First-principles data

- a-Lu0.8Si0.2O1.6/4H-SiC: dielectric-dependent PBE0 (remark: a learned potential made the glass) computed E_g,ins 6.092 eV
- film of WB(001) (I41/amd) on WS2(0001) (P63/mmc): r²SCAN+rVV10 shortest distance across the interface 2.52 Å, interface dipole 0.29 eV
- PtTe2 on Mo0.75W0.25Se2: r²SCAN+rVV10 interlayer adhesion energy 15.86 meV/Å^2, van der Waals gap 3.644 Å, interface dipole 0.005 eV
- double-layer SiAs: r²SCAN+rVV10 (remark: this method failed a lab check: normal stiffness) normal stiffness per unit area 32.8 GPa/nm
- film of CuBSe2(101) (I-42d) on Gd2O3(110) (Ia-3): r²SCAN+rVV10 work per unit area to separate the interface into two free surfaces 1.22 J/m², shortest distance across the interface 1.82 Å, interface dipole 1.69 eV
- P63/mmc Mo2GaC(0001) on Pn-3m Cu2O(111): r²SCAN+rVV10 shortest distance across the interface 2.03 Å, interface dipole 0.30 eV
- Sb2Te(0001) (P-3m1)/CdCN2(01-12) (R-3m) Schottky contact: r²SCAN+rVV10 with HSE06 band edges (remark: this method failed a lab check: a barrier's change between two metals on one substrate) n-SBH 2.55 eV, p-SBH 1.05 eV
- film of ZrO2(100) (P42/nmc) on ScAlO3(001) (Pnma): r²SCAN+rVV10 work per unit area to separate the interface into two free surfaces 2.15 J/m², shortest distance across the interface 2.04 Å, interface dipole -0.92 eV